DFT results

crystal  symmetry  system  functional  remark  result
orthorhombic YTaN2O  Fmm2, #42  -  PBEsol  -  wavenumber of the lowest-lying optical phonon at the Brillouin zone centre (negative if imaginary) -144.0 1/cm; direction-averaged optical dielectric constant 9.699; static refractive index n(0) averaged over directions 3.114
tetragonal CaCu2GaAl  I-4m2, #119  -  PBEsol  -  wavenumber of the lowest-lying optical phonon at the Brillouin zone centre (negative if imaginary) 118.7 1/cm; basal-plane ρe-ph at 300 K 8.395 μΩ·cm; c-axis resistivity due to electron-phonon scattering at 300 K 13.17 μΩ·cm; λe-ph 0.373; electron mean free path at 300 K 10.13 nm
cubic niobium(II) oxide  Pm-3m, #221  -  SevenNet-0 (machine-learned potential)  -  wavenumber of the lowest-lying optical phonon at the Brillouin zone centre (negative if imaginary) 56.66 1/cm
tetragonal BaCu2S2  I4_1/amd, #141  -1% isotropic strain within the (001) plane  r2SCAN  -  wavenumber of the lowest-lying optical phonon at the Brillouin zone centre (negative if imaginary) 30.49 1/cm; direction-averaged optical dielectric constant 5.427; static refractive index n(0) averaged over directions 2.330
monoclinic Zn3Al  C2/m, #12  -  SevenNet-0 (machine-learned potential)  -  wavenumber of the lowest-lying optical phonon at the Brillouin zone centre (negative if imaginary) 64.32 1/cm
monoclinic La2TaNbSe8  C2, #5  -  PET-OMAD-S (machine-learned potential)  -  wavenumber of the lowest-lying optical phonon at the Brillouin zone centre (negative if imaginary) 28.85 1/cm
tetragonal In2SbBi  I-42d, #122  -  PET-OMAD-S (machine-learned potential)  -  wavenumber of the lowest-lying optical phonon at the Brillouin zone centre (negative if imaginary) 30.03 1/cm
alpha-elemental nitrogen  Pa-3, #205  external pressure of 3 GPa  vdW-DF-cx  doubtful: the result may have an error that comes from the set-up or the analysis  wavenumber of the lowest-lying optical phonon at the Brillouin zone centre (negative if imaginary) 84.09 1/cm
ReIr5  Cmmm  +1.5% biaxial strain in the (001) plane  PET-OMAD-S (machine-learned potential)  -  wavenumber of the lowest-lying optical phonon at the Brillouin zone centre (negative if imaginary) 80.90 1/cm
tetragonal LaFe2Ge2  I4/mmm, #139  -  r2SCAN  -  wavenumber of the lowest-lying optical phonon at the Brillouin zone centre (negative if imaginary) 107.8 1/cm
tetragonal EuCo2Ge2  I4/mmm, #139  -  PBEsol  -  wavenumber of the lowest-lying optical phonon at the Brillouin zone centre (negative if imaginary) 123.2 1/cm
trigonal YSc2In3N6  P-3m1, #164  -  PBEsol  -  wavenumber of the lowest-lying optical phonon at the Brillouin zone centre (negative if imaginary) 69.95 1/cm
MnP  Cmcm  -  HSE06  -  wavenumber of the lowest-lying optical phonon at the Brillouin zone centre (negative if imaginary) -218.2 1/cm
spinel Zn2SnO4  Fd-3m  -  PBEsol+U+SOC  -  wavenumber of the lowest-lying optical phonon at the Brillouin zone centre (negative if imaginary) 108.3 1/cm
orthorhombic distrontium copper trioxide  Immm, #71  ε_[001] = -2%, uniaxial  PET-MAD-S 1.6 (machine-learned potential)  -  wavenumber of the lowest-lying optical phonon at the Brillouin zone centre (negative if imaginary) 121.0 1/cm
cubic Mg4LaY  F-43m, #216  -3% isotropic strain within the (110) plane  HSE06  -  wavenumber of the lowest-lying optical phonon at the Brillouin zone centre (negative if imaginary) 60.03 1/cm